DFT results

With r²SCAN+rVV10, we obtain for the band of the Si-H stretch of SiH3 bonded to C (the higher in wavenumber of 2 such; one mode per cell) at the reacting site after the step SiH4(g) → SiH3* + H* (at the two atoms of one dimer (bare Si and bare C)) on bare silicon (001) surface with a 2×1 reconstruction (cell area 2.4 nm²) (remark: the structure has an imaginary mode, so may not be a minimum; the product may have lower forms) a harmonic frequency of 2229 1/cm, a Morse estimate of the anharmonic vibrational wave number of 2152 1/cm and a harmonic frequency of the deuterated isotopologue (D replacing H) of 1607 1/cm.
With r²SCAN+rVV10, we obtain for the band of the O-H stretch of weakly hydrogen-bonded OH bonded to Si (one mode per cell) at the reacting site after the step O-H* + SiMe2(NMe2)2 → O-SiMe(NMe2)2* + CH4 on α-cristobalite SiO2(101) surface with 4.9 single silanol groups per nm² (cell area 1.6 nm²) (remark: such values missed their lab check in r2SCAN+rVV10; the product may have lower forms) a harmonic frequency of 3733 1/cm and a harmonic frequency of the deuterated isotopologue (D replacing H) of 2719 1/cm.